First-principles data

chalcopyrite CuAlSe2, (110) surface plane
functional: r2SCAN
surface energy: 0.47 J/m2

ZrSiO4 [I41/amd]
functional: an optimally tuned hybrid (PBE-based)
tuned share of exact exchange at short range: 30.7 %
spread of the Wannier function that it's tuned on: 1.00 Å²